Calculated properties

| formula | symmetry | case | method | remark | result |
|---|---|---|---|---|---|
| an O dangling bond (backed by one Si) with added F near the interface of SiO2 on Si(001) (model 2) | - | 3.8 Å into the amorphous SiO2 from interface 2 | DFT-HSE06 | one site in one model | total spin magnetic moment (q = 0) 0.00 μ_B; shortest bond distance from the F atom, to a neighbouring O, charge state 0 1.417 Å; IAO charge of the F atom, charge state 0 -0.13 e |
| Si–N bond-breaking reaction of Si(NHSiH3)2(NH2)-NHSiH3 (a cluster representing silicon nitride) with HF and HCl in water | - | explicit solvation by 3 extra waters, 1 molar etchant in preassociated form, associative channel | ωB97M-V/C-PCM//B3LYP-D4 | this method missed its lab check | reactant-complex free energy at 25 °C, referenced to the free reactants -41.7 kJ mol⁻¹; Gibbs free energy of the first transition state (Si-F bond formation and H transfer) relative to the separated reactants at 25 °C -15.7 kJ mol⁻¹; Gibbs free energy of the first intermediate (adduct) relative to the separated reactants at 25 °C -49.2 kJ mol⁻¹; ΔG of TS2 vs. separated reactants (H transfer, 25 °C) -50.9 kJ mol⁻¹; G(INT2, adduct) − G(separated reactants) at 25 °C -88.1 kJ mol⁻¹; ΔG(INT3, adduct) vs. separated reactants at 25 °C -85.2 kJ mol⁻¹ |
| zincite (ZnO) | - | Ru substitutional on Zn, spin-polarized, total moment 4 μB at charge state +2 and 5 μB at charge state +1, not the lowest-energy structure but a metastable one at charge state +2 | DFT-r2SCAN | one vibration describes it poorly; from an extrapolated curve; such values missed their lab check | HR factor, q = +2, starting at the q = +1 geometry 30; HR factor, q = +1, starting at the q = +2 geometry 45 |
| a-InGaZnO (In:Ga:Zn = 5:1:6) | - | Zn atom (bonded to 4 O; 2.97 Å from the defect) at interstitial H (charge -1; as a hydroxyl; nearest metals Zn at 2.3 Å, Zn at 2.4 Å, Zn at 2.5 Å, In at 2.5 Å and Zn at 2.8 Å) | DFT-r2SCAN | such values missed their lab check; a learned potential made the glass; it may ionize in a larger cell; metals trap two of the electrons, and in HSE06 such forms are almost never as stable as charge +1 | nuclear quadrupole coupling constant C_Q of ⁶⁷Zn 20.0 MHz; ηQ 0.48 |
| NbSi2 | P6222 | Sn diffusing by the vacancy mechanism, occupying the Si lattice site, associated with a missing Si atom | PBEsol on r2SCAN geometries | the same calculation in r2SCAN missed its lab check | Ea for diffusion at constant cv 0.59 eV |
| 4H-SiC | P63mc | vanadium (V, which isn't a vacancy) on Si's site next to interstitial H, on the hexagonal site of Si, net spin 2 μB at charge 0 and 1 μB at charge -1, in a metastable form at charge 0 | HISS | a lower electronic state was found; other motions may carry the capture; the carrier moves to other atoms on the way, and a lower barrier may exist; one vibration describes it poorly; such barriers missed their lab check, and real ones can be far lower | Marcus activation energy for hole capture by the defect in charge state -1 0.09 eV |
| the transition state for diffusion of Cl into the Ni/Si-terminated NiSi(111) surface | - | axes b < a < c, 1.3 Cl atoms/nm², between its most stable site on the surface and that 2.15 to 4.3 Å deep | rev-vdW-DF2 | a whole plane shifted sideways, so it may depend on the slab's size; the saddle leads to a state with a displaced host atom | Δz of Cl from the topmost clean-surface atoms (positive outward) -2.28 Å; closest chlorine–silicon contact distance 2.35 Å; net Bader charge of Cl -0.66 e |
| rutile GeO2 | P42/mnm | vanadium (V, which isn't a vacancy) on Ge's site, net spin 1 μB at charge 0 and 2 μB at charge -1 | DD-r2SCAN | - | mass-weighted lattice relaxation ΔQ between the 0 and -1 charge states 0.90 amu^½ Å; maximum atomic displacement between charge states 0 and -1 0.07 Å |
| monoclinic ZrO2 | P21/c | Y substitutional on Zr paired with a La substitutional on Zr, charge -1, spin 1/2, about C1 symmetry, nucleus: O with 1 O at 2.14 Å, 3 Zr at 2.21 to 2.25 Å and 1 Y at 2.48 Å, 2.14 Å from the atom with the most spin | DFT-HSE06 | this charge is never the stable one | oxygen-17 hyperfine interaction tensor eigenvalue closest to zero -3.40 MHz; ¹⁷O principal hyperfine coupling constant (middle by magnitude) -3.60 MHz; ¹⁷O A-tensor eigenvalue of largest magnitude -198 MHz; core-polarization contribution to the ¹⁷O isotropic hyperfine coupling constant 55.8 MHz |
| Ga dangling bond with three N back-bonds plus an added F atom near the interface between Si3N4 and GaN(1-100) | - | located in GaN, interface 1 at a distance of 0.6 Å | DFT-HSE06 | one site in one model; the passivant also bonds to other atoms | total spin magnetic moment (q = +2) 0.00 μ_B; shortest bond distance from the F atom, to a neighbouring Si, charge state +2 1.836 Å; IAO charge of the F atom, charge state +2 -0.47 e |
| CuAu-I ordered In0.5Ga0.5As | P-4m2 | Ag substitutional on Ga, total spin moment of 1 μB in the -1 charge state and 0 μB in the -2 charge state | DFT-r2SCAN | one charge would lose its carrier to a band; from an extrapolated curve; such barriers missed their lab check, and real ones can be far lower | ΔEb for electron capture, q = -1 (classical, from potential energy curves along the configuration coordinate) 0.10 eV; classical hole capture barrier at charge -2 from the configuration coordinate diagram 0.40 eV |
| aqueous cleavage of the Si-O bond of Si(CH3)(OH)2-OSi(OH)3 (a cluster model of a low-k organosilicate) by HO2⁻ with its O-O bond intact | - | associative pathway, 3 additional explicit waters, etchant concentration 1 mol/L | ωB97M-V/SMD//B3LYP-D4 | this method missed its lab check | ΔE_elec of the reactant complex vs. separated reactants -102.1 kJ mol⁻¹; relative electronic energy of TS1 (Si–O bond forming, separated reactants = 0) -58.1 kJ mol⁻¹; ΔE_elec of the intermediate (adduct) vs. separated reactants -67.1 kJ mol⁻¹; electronic energy of TS2 (Si-O bond cleavage and H transfer) relative to the separated reactants -31.8 kJ mol⁻¹; electronic energy change from the isolated reactants to the product complex -64.7 kJ mol⁻¹ |